Compound; Space group; Functional; Calculated least direct gap by G0W0 with spin-orbit coupling [eV]; Calculated excess of the least direct gap over the band gap by G0W0 with spin-orbit coupling [eV]
orthorhombic Bi4O12Ti2Zr; Aea2; G₀W₀@r2SCAN (with r2SCAN's spin-orbit coupling added); 4.21; 0.20
galena (PbS); Fm-3m; G₀W₀@r2SCAN (with r2SCAN's spin-orbit coupling added); 0.49; 0.00
rhombohedral LiNbO3; R3c; G₀W₀@r2SCAN (with r2SCAN's spin-orbit coupling added); 5.41; 0.08
tetragonal BaK2SiTe4; I-42m; G₀W₀@r2SCAN (with r2SCAN's spin-orbit coupling added); 2.43; 0.00
inverse perovskite BaH3Li; -; G₀W₀@r2SCAN (with r2SCAN's spin-orbit coupling added); 4.64; 0.36
rock-salt CaTe; Fm-3m; G₀W₀@r2SCAN (with r2SCAN's spin-orbit coupling added); 4.14; 1.23
NaSbSe2; R-3m; G₀W₀@r2SCAN (with r2SCAN's spin-orbit coupling added); 1.41; 0.22
Cd2SiF6; R3m; G₀W₀@r2SCAN (with r2SCAN's spin-orbit coupling added); 4.87; 0.39
monoclinic BaHg2O2; C2/m; G₀W₀@r2SCAN (with r2SCAN's spin-orbit coupling added); 3.34; 0.31
tetragonal Cs2HgS2; I4/mmm; G₀W₀@r2SCAN (with r2SCAN's spin-orbit coupling added); 4.13; 0.00
monoclinic AuKO8S2; C2/c; G₀W₀@r2SCAN (with r2SCAN's spin-orbit coupling added); 4.28; 0.09
tetragonal Cs2O3Sn2; I4/mmm; G₀W₀@r2SCAN (with r2SCAN's spin-orbit coupling added); 3.26; 0.00